Simulation summary

Q: What does r²SCAN give for NbCuGe [Pnma]?
A: The optical dielectric constant (real part, 633 nm) is 7.2 and the Im(ε) at 633 nm is 21.

Q: What does r²SCAN give for Pd<sub>2</sub>Pt<sub>6</sub>In [C2/m, No. 12]?
A: The Pd 4d projected DOS at the Fermi level (states/eV per Pd atom) is 0.96, the Pt 5d projected DOS at the Fermi level (states/eV per Pt atom) is 1.31, the In 5s projected DOS at the Fermi level (states/eV per In atom) is 0.059 and the In 5p projected DOS at the Fermi level (states/eV per In atom) is 0.11.